crystal & symmetry & case & method & remark & result \\
\hline
In$_2$Mg$_6$N & Fm$\bar{3}$m & (111) facet, d$_{slab}$ = 10.2 Å & PBEsol & - & density of states within about 0.2 eV of the Fermi level 0.511 states/eV per atom \\
metallic lithium & - & (0001)-cut slab, slab thickness of about 15 Å & HSE12 & - & density of states within about 0.2 eV of the Fermi level 0.390 states/eV per atom \\
Sn$_4$Ir & Ccce & - & PBEsol & doubtful & density of states within about 0.2 eV of the Fermi level 0.395 states/eV per atom \\
Sc$_2$SbSe & P$\bar{6}$m2 & (11$\bar{2}$0) facet, d$_{slab}$ = 9.8 Å & LDA & - & density of states within about 0.2 eV of the Fermi level 0.534 states/eV per atom \\
Ga$_2$Co$_4$Mn$_2$C & I4/mmm & (101) facet, d$_{slab}$ = 12.6 Å & PBEsol & - & density of states within about 0.2 eV of the Fermi level 0.799 states/eV per atom; spin polarisation near the Fermi level -17.25 %; largest spin moment on one atom 2.766 μB \\
Ag$_4$AuPd & C2/m & (010) facet, d$_{slab}$ = 4.1 Å & PBEsol & doubtful & density of states within about 0.2 eV of the Fermi level 0.305 states/eV per atom \\
dihafnium silicide & P$\bar{6}$2m & (10$\bar{1}$0) facet, d$_{slab}$ = 18.8 Å & HSE06 & - & density of states within about 0.2 eV of the Fermi level 0.437 states/eV per atom \\
Ga$_4$V$_2$Er & I4/mmm & (100) facet, d$_{slab}$ = 9.8 Å & PBEsol & - & density of states within about 0.2 eV of the Fermi level 1.634 states/eV per atom; spin polarisation near the Fermi level -54.93 %; largest spin moment on one atom 2.567 μB \\
SnIr$_2$Sr$_2$ & C2/c & (010) facet, d$_{slab}$ = 9.1 Å & PBEsol & - & density of states within about 0.2 eV of the Fermi level 0.571 states/eV per atom \\
Al$_2$Ti$_6$C & Fm$\bar{3}$m & (111) facet, d$_{slab}$ = 9.4 Å & BEEF-vdW & - & density of states within about 0.2 eV of the Fermi level 1.251 states/eV per atom; spin polarisation near the Fermi level 18.93 %; largest spin moment on one atom 0.478 μB \\
PtNb$_4$ & Fmmm & (100) facet, d$_{slab}$ = 6.9 Å & HSE06 & - & density of states within about 0.2 eV of the Fermi level 0.972 states/eV per atom \\
Rh$_8$Ti & - & (110)-cut slab, ~11 Å slab cut parallel to {100} of the cubic parent structure, with Ru occupying the outermost Rh sites & HISS & - & density of states within about 0.2 eV of the Fermi level 0.677 states/eV per atom \\
Pt$_3$LaSb & I4mm & (100) facet, d$_{slab}$ = 12.5 Å & r²SCAN & - & density of states within about 0.2 eV of the Fermi level 0.514 states/eV per atom \\
YCaS$_2$ & P4/mmm & - & HSE06 & - & density of states within about 0.2 eV of the Fermi level 0.221 states/eV per atom; mean Fermi velocity 10.29 10⁵ m/s \\
Ba2Ag2Sn & - & (010) film, about 13 Å thick (on the ordered crystal's own axes), with Cu for the outermost Ag & r²SCAN & - & density of states within about 0.2 eV of the Fermi level 0.371 states/eV per atom \\
RhMg$_2$ & Cmcm & (010) facet, d$_{slab}$ = 13.6 Å & WC & - & density of states within about 0.2 eV of the Fermi level 0.301 states/eV per atom \\
Ni$_2$CoVSi$_5$ & Imm2 & - & LDA & - & density of states within about 0.2 eV of the Fermi level 0.376 states/eV per atom \\
PtSbSe & P3m1 & (11$\bar{2}$0) facet, d$_{slab}$ = 15.5 Å & HSE06 & - & density of states within about 0.2 eV of the Fermi level 0.243 states/eV per atom \\
RuSrSi$_2$ & - & (010)-cut slab, thickness: approx. 8 Å, indexing: ordered cell, substitution: Os for outermost Ru & r²SCAN & - & density of states within about 0.2 eV of the Fermi level 0.536 states/eV per atom \\
iridium & R$\bar{3}$m & - & WC & - & density of states within about 0.2 eV of the Fermi level 1.054 states/eV per atom; mean Fermi velocity 5.435 10⁵ m/s \\
AuNi$_2$Hf$_2$ & P4/mbm & - & r²SCAN & - & density of states within about 0.2 eV of the Fermi level 0.503 states/eV per atom \\
CuAuTiHf & P4mm & - & HISS & - & density of states within about 0.2 eV of the Fermi level 0.408 states/eV per atom; mean Fermi velocity 5.345 10⁵ m/s \\
Y3Sc7 & C2/m & (010) surface, 7.0 Å film & HISS & - & density of states within about 0.2 eV of the Fermi level 1.337 states/eV per atom \\
InAuY & P$\bar{6}$2m & (10$\bar{1}$0) facet, d$_{slab}$ = 13.2 Å & r²SCAN+SOC & - & density of states within about 0.2 eV of the Fermi level 0.600 states/eV per atom \\